Calculated properties

formula & system & method & remark & A_iso(¹¹⁵In) [MHz] & ¹¹⁵In A-tensor principal value (smallest by absolute value) [MHz] & principal ¹¹⁵In hyperfine coupling constant of intermediate magnitude [MHz] & principal value of A(¹¹⁵In) with the largest magnitude [MHz] \\
\hline
low-density amorphous InGaZnO₄ (4.75 g/cm³) & In atom (neighbours O at 2.00, 2.07, 2.08, 2.21 and 2.22 Å; nearest metal Ga at 2.96 Å; 4.88 Å from the defect) at an O vacancy (charge +1; the missing O was bonded to 2 In and 1 Ga; nearest metals Ga at 1.9 Å, In at 2.0 Å, In at 2.5 Å, Ga at 3.3 Å and In at 3.7 Å) & r2SCAN & not checked against measurements; a learned potential made the glass; this method's Ga and In couplings were 30 to 70% too small in two measured radicals; the isotropic part lacks core polarization; this form is never the stable one in HSE06 & 48.5 & 45.0 & 45.4 & 55.2 \\